DFT results

rhombohedral SrPdH$_6$ (space group No. 166) | WC | formation energy -0.32 eV/atom
monoclinic C$_{14}$H$_{24}$Ge$_2$ (space group No. 12) | LDA (remark: doubtful: it includes the strain energy of another functional's geometry) | formation energy -0.03 eV/atom
tetragonal Mo$_5$Mn$_3$ (space group No. 123) | r²SCAN (remark: doubtful) | formation energy 0.18 eV/atom
rhombohedral RuCuO$_3$ (space group No. 148) | r²SCAN (remark: doubtful: it includes the strain energy of another functional's geometry) | formation energy -0.86 eV/atom
Nb2Co2GeGa (space group Pmc21) | r²SCAN | formation energy -0.35 eV/atom
tetragonal HfTa$_3$Nb$_4$ (space group No. 141) | PET-OMat-S (machine-learned potential) | formation energy 0.04 eV/atom
trigonal Sn$_6$Se$_5$Te (space group No. 164) | vdW-DF-C09 (remark: doubtful: it includes the strain energy of another functional's geometry) | formation energy -0.50 eV/atom
orthorhombic In$_2$SnSe (space group No. 31) | PET-OMAD-S (machine-learned potential) | formation energy -0.16 eV/atom
tetragonal Cs$_2$MnF$_4$ (cesium tetrafluoromanganate(II)) (space group No. 139) | r²SCAN | formation energy -3.00 eV/atom
orthorhombic Cd$_2$SnSiAs$_4$ (space group No. 40) | PET-OMAD-S (machine-learned potential) | formation energy -0.06 eV/atom
tetragonal LiAg$_2$TaSe$_4$ (space group No. 111) | PET-OMat-S (machine-learned potential) | formation energy -0.66 eV/atom
cubic CrCu$_3$Te$_4$ (space group No. 215) | r²SCAN | formation energy -0.17 eV/atom
cubic RaCaScBiO$_6$ (space group No. 216) | HSE | formation energy -2.38 eV/atom
tetragonal Pt$_4$Ag$_2$InGa (space group No. 123) | PET-MAD-S 1.6 (machine-learned potential) | formation energy -0.37 eV/atom
tetragonal Mn$_2$IrCo$_2$PdGa$_2$ (space group No. 115) | optB86b-vdW (remark: doubtful: it includes the strain energy of another functional's geometry) | formation energy -0.28 eV/atom
monoclinic TaPt$_2$Se$_4$STe (space group No. 8) | GGA-PBEsol | formation energy -0.45 eV/atom